Calculated properties

the gas-phase dissociative ionization e⁻ + TaHF2 → TaHF⁺ + F + 2 e⁻; r²SCAN-D4//ωB97X-D3(BJ) (remark: not checked against measurements; a ground state's spin is unsure); thermodynamic threshold (T = 0 K) 14.55 eV
the gas-phase dissociative ionization e⁻ + Zn(NEtMe)2 → Zn(NEtMe)⁺ + NEtMe + 2 e⁻; B2GP-PLYP-D3(BJ)//ωB97X-D3(BJ) (remark: not checked against measurements); thermodynamic threshold (T = 0 K) 10.24 eV
gas-phase dissociative electron attachment e⁻ + MoCl4(OEt) → MoCl3(OEt) + Cl⁻; ωB97M-V//ωB97X-D3(BJ) (remark: not checked against measurements); thermodynamic threshold (T = 0 K) -1.31 eV
the gas-phase ion-pair formation e⁻ + As(SH)3 → As(SH)2⁺ + SH⁻ + e⁻; ωB97M-V//ωB97X-D3(BJ) (remark: not checked against measurements); thermodynamic threshold (T = 0 K) 7.58 eV
gas-phase dissociative ionization e⁻ + MgH(OMe) → MgH + OCH3⁺ (rearranged) + 2 e⁻; r²SCAN-D4//ωB97X-D3(BJ) (remark: not checked against measurements); thermodynamic threshold (T = 0 K) 11.31 eV
Sn(GeH3)Cl2⁻ formation by electron attachment to gas-phase Sn(GeH3)Cl3 with loss of a neutral chlorine atom; ωB97M-V//ωB97X-D3(BJ) (remark: not checked against measurements); thermodynamic threshold (T = 0 K) 0.39 eV
process GeF3Br(g) + e⁻ → GeF2Br(g) + F⁺(g) + 2e⁻; B2GP-PLYP-D3(BJ)//ωB97X-D3(BJ) (remark: not checked against measurements); thermodynamic threshold (T = 0 K) 22.54 eV
gas-phase dissociative ionization e⁻ + SiH2(NMe2)2 → SiH(NMe2)2 + H⁺ + 2 e⁻; B2GP-PLYP-D3(BJ)//ωB97X-D3(BJ) (remark: not checked against measurements); thermodynamic threshold (T = 0 K) 17.41 eV